Calculated properties

compound	space group	case	method	E_strained − E_unstrained [meV atom⁻¹]	uniaxial normal stress (compression negative) [GPa]
tetragonal MgLi₂SiTe₄	I4̄2m	uniaxially strained by +2% along [100], zero transverse strain	r2SCAN+SOC	1.616	0.846
Zr2PtS6	P-3m1	+3% uniaxial strain along [1-100]	r2SCAN+D3(BJ)	8.664	4.351